α-cristobalite SiO2(101) with a single-silanol density of 4.9 nm⁻², band of the bend of OH bonded to Hf (the lower in wavenumber of 2 such; one mode per cell) at the reacting site after the step O-Hf(NEtMe)(OH)2* + H2O → O-Hf(OH)3* + HNEtMe (earlier: Hf(NEtMe)4 binds at O-H and loses NEtMe as HNEtMe, then H2O replaces the grafted group's NEtMe with OH, releasing HNEtMe (twice)), cell area 1.6 nm² by DFT (PBEsol) (remark: such values missed their lab check in r2SCAN+rVV10; the product may have lower forms; less sure, as it couples to atoms that were held) → wave number (harmonic) 644 cm-1
monoclinic HfO2 (P21/c), Ca_Hf–N_O pair, charge +3, at a 3-fold site of O, C1 symmetry, local vibrational mode: the highest of 2 by HSE06 at r2SCAN's lattice (remark: its lab check passed, but had no case like this; the structure may be metastable in r2SCAN) → harmonic wavenumber for a supercell of 96 lattice sites with single-k-point sampling 1044 cm-1
bare Ru(0001), band of the bend of CH bonded to two C and Ru (the 6th highest in wavenumber of 6 such; 2 modes per cell) at the reacting site before the step C5H5* + H* → CpH (earlier: CpH dissociates at a bond to H), 1.0 nm² cell by r2SCAN+rVV10 (remark: such values missed their lab check in r2SCAN+rVV10) → harmonic freq. (intensity-weighted avg.) 737 cm-1
zinc blende GaP, V_P–H_i pair, charge -1, Cs symmetry, local vibrational mode: the highest of 3, mainly a stretch of Ga-H by HSE06 at r2SCAN's lattice (remark: rough, as the stretch pulls hard on its neighbours) → harmonic wavenumber for a supercell of 64 lattice sites with single-k-point sampling 1713 cm-1